DFT results

trigonal InGa$_{3}$Se$_{3}$S (P3m1), +2% biaxial strain in the (0001) plane, other dimensions held by r2SCAN+D3(BJ) → hole effective mass m$_{h}$* harmonically averaged over directions 0.334 m_0, E$_{strained}$ − E$_{unstrained}$ 6.988 meV/atom, mean in-plane stress σ$_{∥}$ (positive = tensile) 2.259 GPa
cubic K$_{2}$AgFeF$_{6}$ (Fm$\bar{3}$m), +2% uniaxial strain along [111], other dimensions held by PBE (remark: not the ground state; doubtful) → hole effective mass m$_{h}$* harmonically averaged over directions 1.184 m_0
GeSiO4 (I41md), on the lattice of SnSiO4 by PBE → hole effective mass m$_{h}$* harmonically averaged over directions 1.483 m_0
rhombohedral Ge$_{2}$HfZrO$_{6}$ (R3m), at 6 GPa by PBE → hole effective mass m$_{h}$* harmonically averaged over directions 1.440 m_0
tetragonal Ca$_{2}$TiSnO$_{6}$ (P4/mmm) by BLYP → hole effective mass m$_{h}$* harmonically averaged over directions 1.116 m_0
C40 CrSi$_{2}$, +2.4% uniaxial strain along [0001] by optB88-vdW → hole effective mass m$_{h}$* harmonically averaged over directions 1.181 m_0; vs observed: unstrained CrSi2 (C40, P6222): hole mass = 3.2 m_e (density-of-states)
monoclinic In$_{3}$Ga$_{5}$TeSe$_{7}$ (Cm) by PBE+D3 → hole effective mass m$_{h}$* harmonically averaged over directions 0.150 m_0
HfZr2TiO8 (C222), -3% uniaxial strain along [100] by PBEsol (remark: doubtful) → hole effective mass m$_{h}$* harmonically averaged over directions 3.230 m_0